DFT results

Crystal	Theory	Smallest bond length between B of the adsorbate and Co of the surface [Å]	Smallest bond length between H of the adsorbate and Co of the surface [Å]	Smallest bond length between Cl of the adsorbate and Co of the surface [Å]	d(B–H) in the adsorbate [Å]	d(B–Cl) in the adsorbate [Å]
BH₂Cl on the (0001) surface of cobalt	rev-vdW-DF2	2.04	1.71	2.40	1.29	1.86